{"formula": "an antiparallel bilayer of CdCl2 on ZrSe2 in AbC BaC stacking", "case": "sites lettered from the bottom, anions in capitals, strained to a common lattice", "xc": "HSE06 on r²SCAN+rVV10 geometries", "remark": "not checked against measurements", "calculated band-gap energy [eV]": 1.22}
{"formula": "polar orthorhombic Hf₀.₅Zr₀.₅O₂ (No. 29) with 3.12% of the anions replaced by N and 1.56% of the O sites vacant to balance charge", "case": "(111) film at +2% biaxial strain, one quasi-random Hf16Zr16O61N2 cell, uniform polarization reversal with the polar and spacer layers swapping roles", "xc": "HSE06 on r²SCAN+rVV10 geometries", "calculated band-gap energy (at the transition state) [eV]": 4.42}